Sb3AsTe3 (space group R-3m)
functional: r2SCAN+rVV10
shear modulus: 22 GPa
Young's modulus (Y): 55 GPa

NiSnP (0 0 1) (space group #61), spin-paired calculation
functional: DFT (r2SCAN)
work function Φ: 4.04 eV

Cs₂Hg₂NiBr₈ (space group #12)
functional: hybrid DFT (HSE06)
calculated electronic band gap: 3.02 eV

AuScS₂ (space group #166)
functional: r2SCAN+rVV10
net magnetic moment μ: 0.00 μB per atom

Ba₆ThO₈ (1 0 0) (space group #225)
functional: DFT (r2SCAN)
E_surf: 0.48 J/m2

4H-SiC (space group #186), start: r²SCAN, carriers: electrons
functional: G0W0 from r2SCAN, with spin-orbit coupling where it matters, at 300 K
m*_DOS (electrons, G0W0): 0.73 m_0

BaGa₂Sb₂ (space group #62)
functional: r2SCAN+rVV10
net magnetic moment μ: 0.00 μB per atom

hollandite-type MnO₂, face: (1 1 0)
functional: r2SCAN+U
OER overpotential: 0.86 V
ΔG_O* − ΔG_OH*: 2.09 eV
free energy of adsorption ΔG_ads of OH: 1.71 eV

ordered Hf₀.₂₅Ti₀.₇₅ (space group #191)
functional: r2SCAN+rVV10
net magnetic moment μ: 0.00 μB per atom

Cs₃CuS₂ (112̄0) (space group #167)
functional: r2SCAN+rVV10
ionization potential (IP): 2.25 eV

Nb2FeB2 (space group P4/mbm), (110) surface
functional: DFT (r2SCAN)
E_surf: 3.35 J/m2

ZrGe₂O₆ (space group #162)
functional: G0W0 from r2SCAN
calculated minimum direct gap minus fundamental gap from G0W0, excluding exciton binding: 0.22 eV

Hf3Pd2PtGa3 (space group P-6)
functional: r2SCAN, with faces that a learned potential relaxed and DFT didn't
5 nm particle formation energy from slabs optimized with a machine learning potential rather than DFT: -0.580 eV atom⁻¹

CuAu-I ordered In₀.₅Ga₀.₅As, start: r²SCAN
functional: GW (G0W0 from r2SCAN)
calculated electronic band gap: 0.65 eV
experiment: In0.5Ga0.5As (alloy, F-43m): band gap = 0.72 eV (polycrystal, 300 K, direct, n = 5e16 to 2.5e18 cm-3, photoconductivity)

BaLa2O4 (space group Pnma)
functional: G0W0 from r2SCAN (with r2SCAN's spin-orbit coupling added)
calculated minimum direct band gap (G0W0+SOC): 5.06 eV
smallest vertical gap minus band gap by single-shot GW including spin-orbit effects: 0.07 eV

La₅Te₅S₂ (1 0 1) (space group #12)
functional: r2SCAN+rVV10
E_surf: 0.57 J/m2

Zn₃Ta₂O₈ (space group #15)
functional: DFT (r2SCAN)
crystallographic density D_x: 7.16 g/cm^3
formation energy ΔE_cp relative to the most competing phases: -1 meV/atom
cohesive energy E_c: 5.75 eV atom⁻¹

Zr5S2 (space group C2/c), (11-1) surface
functional: r2SCAN+rVV10
work function Φ: 3.37 eV

Ba₂GeSb₂ (space group #14), elements: metals
functional: r2SCAN+rVV10
minimum site-exchange energy of two unlike atoms: 1.14 eV

Zr₂ZnN (1 3 0) (space group #63)
functional: DFT (r2SCAN)
E_surf: 1.81 J/m2

Ba3Hf2O7 (space group I4/mmm)
functional: G0W0 from r2SCAN
calculated electronic energy gap E_g in the G0W0 approximation: 5.67 eV

Ti₇SnNb₈Sb₈O₄₈ (space group #1)
functional: r2SCANh
calculated electronic band gap E_g with SOC included: 3.32 eV
crystallographic density D_x: 5.51 g/cm^3
formation energy ΔE_cp relative to the most competing phases: 10 meV/atom

Tl₂B₂Se₇ (space group #15)
functional: the study of doping limits (r2SCAN, against HSE06's band edges)
E_F − E_V at the p-type doping limit: -0.01 eV

Hf₂Se (space group #194)
functional: r2SCAN+rVV10
enthalpy of formation: -0.96 eV atom⁻¹